Calculations on aqueous-phase [Cr(C2H8N2)(H2O)4]3+ (octahedral, quartet, ligand bound by 2 amine N; ligand, in any protonation state: ethylenediamine) with B3LYP-D4/C-PCM with 12 explicit outer waters yield an average Cr–N(amino) bond distance of 2.067 Å, an average chromium–water bond length of 2.014 Å, a number of H-bonds donated to outer-shell waters of 10 and a number of hydrogen bonds accepted from outer-sphere water molecules of 2.